Calculated properties

monoclinic Al₃Ga₂ScN₆ [C2/m] | r2SCAN | electron band mass: 0.67 m_e
orthorhombic PtCoB [Ima2] | PET-OMat-S (machine-learned potential) | lowest optical phonon frequency at Γ (imaginary shown as negative): 28.84 cm-1